Simulation summary

gaseous GeMe3(NEtMe), name: (ethylmethylamino)trimethylgermane; binary-encounter-Bethe (BEB) theory on Hartree-Fock orbitals with an ωB97M-V threshold (remark: not checked against measurements); total ionization cross section at an incident electron energy of 8 eV 0.0665 Å²; total ionization cross section at an incident electron energy of 10 eV 0.487 Å²; total ionization cross section at an incident electron energy of 12 eV 1.03 Å²; total ionization cross section at an incident electron energy of 15 eV 2.73 Å²; total ionization cross section at an incident electron energy of 20 eV 7.80 Å²; total ionization cross section at an incident electron energy of 30 eV 15.2 Å²
amorphous GeO₂ network, reaction Ge-O + H2 → Ge-H + H-O of one molecule with one Ge-O bond, for one representative 1.76 Å Ge–O bond, attacked Ge coordinated by 4 O, leaving O by 2 Ge, Ge–O–Ge angle 126°; PBE0-D3(BJ) on r2SCAN+rVV10 geometries (remark: a learned potential made the glass; reducing the cations instead may be far more favourable); theoretical Eg (Γ point, TS) 4.92 eV; theoretical product-state energy gap of the cell at the Gamma point 5.73 eV
reaction CoCp(CO)2(g) + 2 SiH3N(CH3)2(g) → CoSi2(s) + 2 CH3NCH2(g) + 5/2 C2H2(g) + 2 CO(g) + 4 H2(g); ωB97M-V with measured sublimation enthalpies and rev-vdW-DF2's formation energy of the solid (remark: this method missed its lab check); reaction enthalpy at 298 K 5.78 eV
gas-phase reaction Ru(EtCp)Et(CO)2 + NH3 → RuEt(NH2)(CO)2 + EtCpH; PBE0-D3(BJ) (remark: not checked against measurements); reaction enthalpy change, ΔH_rxn (298 K) 197.2 kJ mol⁻¹; entropy of reaction, ΔS_rxn (T = 298 K, P = 1 bar) 48 J/(mol K)
β-silicon nitride, Cr incorporated on the Si sublattice, charge +1, spin 1/2, about Cs symmetry, nucleus: Cr with 4 N at 1.77 to 1.79 Å, part of the defect and with the most spin; HSE06 hybrid DFT; integrated spin magnetization in the atom's Voronoi volume 1.182 electrons; PAW-sphere s spin population of the atom 0.014 electrons; p-orbital spin population in the atom's PAW sphere 0.008 electrons; Nd↑ − Nd↓ in the atom's PAW sphere 1.167 electrons
amorphous In-Ga-Zn-O (In:Ga:Zn = 2:2:1), O atom (bonded to 2 In, 1 Ga and 1 Zn at 1.93 to 2.15 Å), pristine structure from quench run 3; r2SCAN with semicore states (remark: such values missed their lab check; a learned potential made the glass); C_Q(¹⁷O) 2.70 MHz
hydroxylated α-cristobalite SiO₂(101) (single silanols, 4.9 OH/nm²), surface O atom (bonded to H and Si, and to Zr of the adsorbate; level with the adsorbate-free surface's top heavy atom) beside the adsorbed product of the step O-Zr(NMe2)3* → O-ZrH(NMe2)2* + MeN=CH2 (earlier: Zr(NMe2)4 binds at O-H and loses NMe2 as HNMe2), at a coverage of 0.61/nm²; r2SCAN ΔSCF on r2SCAN+rVV10 geometries (remark: its lab check passed, but had no case like this; the product may have lower forms); O 1s core ionization energy (relative to the vacuum level of the surface with no adsorbate, calibrated using one experimental peak) 539.06 eV; O 1s chemical shift referenced to the substrate's own O 1s line 1.09 eV; initial-state O 1s chemical shift referenced to the substrate signal 0.89 eV; final-state component of the O 1s CLS (referenced to the substrate line) 0.20 eV
gas-phase reaction GeMeCl3 → GeCl3 + Me; PBE0-D3(BJ); Ge-C bond length to the leaving ligand in the reactant 1.919 Å; total WMBO to the leaving ligand 0.90; relaxed bond stiffness (inverse compliance) of the bond being cleaved 278 N/m; net Bader charge on the leaving group in the reactant -0.24 e; ΔE_elec for dissociation into unrelaxed fragments 361 kJ mol⁻¹
single Li adatom on a free-standing pristine 1H-WSe₂ monolayer, at the highest point of the minimum-energy path through the sheet; r2SCAN+rVV10; deformation energy of the sheet 2.33 eV
gaseous Mo(NHSi(OSiH3)3)F5; ωB97X-D3(BJ); dipole moment 3.92 D
low-density a-InGaZnO₄ (ρ = 5.53 g/cm³), O atom (bonded to 3 In and 1 Zn; 2.50 Å from the defect) at an O vacancy (charge +2; the missing O was bonded to 3 In; nearest metals In at 2.3 Å, In at 2.4 Å, In at 3.0 Å, Ga at 3.5 Å and In at 3.6 Å); r2SCAN meta-GGA (remark: not checked against measurements; a learned potential made the glass; includes a lasting rearrangement of the glass; without the cell's charged background, about 0.2 eV higher per unit of positive charge; with the core hole its sign may differ); initial-state ΔBE(O 1s) vs. the O mean in the defect-free film 0.37 eV; change in the atom's initial-state O 1s binding energy on introducing the defect 0.66 eV
Ta at the Σ5(001) twist GB in fcc Rh, substitutional at Rh site, 1.38 solute atoms/nm²; LAK + Landauer transport (remark: the same calculation in r2SCAN missed its lab check on pure metals' clean boundaries; may not be converged); segregation-induced change in GB specific resistance 0.044 fΩ m²; area-specific resistance 0.419 fΩ m²; R̄ 50.1 %; ballistic Landauer conductance per unit area 1.197 ×10¹⁵ S/m²
c-silicon, complex of a substitutional Au impurity and an interstitial H atom, charge -1, spin 1/2, about C1 symmetry, nucleus: H with 1 Au at 1.62 Å, part of the defect, 2.62 Å from the atom with the most spin; PBEsol on HSE06 geometries; ¹H isotropic hyperfine coupling constant -5.33 MHz; ¹H dipolar hyperfine coupling T (A∥ = a_iso + 2T) -1.35 MHz; integrated spin magnetization in the atom's Voronoi volume 0.019 electrons
reaction WCl₅(g) → WCl₄(g) + Cl(g); r2SCAN-D4//ωB97X-D3(BJ) (remark: not checked against measurements); bond dissociation energy D_0 2.92 eV
Ge–H bond oxidation by peracetic acid (PAA) in water for the Ge(GeH₃)₂(SiH₃)-H cluster model of SiGe, etchant conc. 1 M, single-step oxidation, 3 added explicit H₂O; ωB97M-V/SMD//B3LYP-D4 (remark: this method missed its lab check; probably too high, as this functional overestimates saddles with a long O-O bond); electronic energy of the transition state relative to the separated reactants (Ge-O forms, H-O forms, Ge-H breaks and O-O breaks) 72.4 kJ/mol
the gas-phase dissociative ionization e⁻ + V(O)H2 → VH2 + O⁺ + 2 e⁻; CCSD(T)//ωB97X-D3(BJ) (remark: not checked against measurements; some of this molecule's thresholds have a large triples correction); 0 K thermochemical limit for the reaction 20.17 eV
gaseous Se(OMe), name: methoxoselenium; r2SCAN-D4//ωB97X-D3(BJ) (remark: not checked against measurements); VIE 8.79 eV; adiabatic ionization energy 8.65 eV; vertical electron affinity 1.54 eV; EA_adiab 1.76 eV; anion vertical electron detachment energy (VEDE) 1.86 eV
loss of Br⁻ from MnBr₃ on gas-phase electron attachment to leave neutral MnBr₂; ωB97M-V//ωB97X-D3(BJ) (remark: not checked against measurements); 0 K thermochemical limit for the reaction -2.24 eV
TiSi₂ (titanium disilicide) (space group Fddd, No. 70), S substituting for Ti in an off-center position, a shortest, b intermediate, c longest; r2SCAN + defect scattering theory (remark: not checked against measurements); isotropic average of the dilute-limit defect resistivity per at.% 23.9 μΩ cm per at.%; a-axis residual resistivity per atomic percent in the dilute limit 22.3 μΩ cm per at.%; dρ_0,b/dc (c → 0) 25.4 μΩ cm per at.%; specific residual resistivity along the c axis (dilute limit) 24.1 μΩ cm per at.%
gaseous PdCl⁺, triplet, cation of: palladium monochloride; r2SCAN-D4//ωB97X-D3(BJ) (remark: the singlet is spin-contaminated, so the true gap is probably about twice this); E(singlet) − E(triplet) 0.16 eV
amorphous In-Ga-Zn-O (In:Ga:Zn = 4:2:3), O atom (bonded to 2 In and 1 Ga; 1.66 Å from the defect) at interstitial H (charge +1; as a hydroxyl; nearest metals Ga at 2.4 Å, In at 2.7 Å, Ga at 2.8 Å, In at 2.8 Å and In at 2.8 Å); LAK on r2SCAN geometries (remark: such values missed their lab check; a learned potential made the glass; the sign means little, as η is near 1); C_Q(¹⁷O) 2.13 MHz
Rh atom inserted into amorphous HfSiO₄, charge state +1, averaged over cells; r2SCAN meta-GGA (remark: a learned potential made the glass); atoms-in-molecules charge of Rh at the migration TS 0.68 e; total spin moment at the transition state (TS) of the hop 2 Bohr magnetons; nearest-neighbour distance of Rh at the migration saddle point 2.12 Å; host strain energy at the saddle point of the hop 0.85 eV
the aqueous conversion of [Cu(C2H8N2)2(H2O)2]²⁺ (octahedral, doublet, ligand bound by 4 amine N) to [Cu(C2H8N2)2]²⁺ (square planar, doublet, ligand bound by 4 amine N), balanced by liquid water; ligand, in any protonation state: ethylenediamine; ωB97M-V/SMD//B3LYP-D4 with no outer waters (remark: not checked against measurements); ΔG° at 25 °C 4.8 kJ mol⁻¹
wurtzite GaN with Ca on 8.33% of the cation sites and Sn on 8.33% of the cation sites, stress-free, one quasi-random Ga40Ca4Sn4N48 cell, single domain; DFT-LDA (remark: not checked against measurements); piezoelectric coefficient e33 1.05 C m⁻²; piezoelectric coefficient e31 -0.50 C m⁻²; piezoelectric coefficient e15 -0.37 C m⁻²; e31,eff of a substrate-clamped thin film -0.84 C m⁻²